rev-vdW-DF2 with spin-orbit coupling predicts that a 4-layer stack of MoSi2N4 in AbBcBbA BcCaCcB CaAbAaC BcCaCcB stacking (site order: bottom to top, uppercase = anion) (remark: not checked against measurements) has a proportion of the conduction-band-edge state localised in layer 1 from the bottom of 0.00 %, a proportion of the conduction-band-edge state localised in layer 2 from the bottom of 0.00 %, a proportion of the conduction-band-edge state localised in layer 3 from the bottom of 100 % and a proportion of the conduction-band-edge state localised in layer 4 from the bottom of 0.00 %.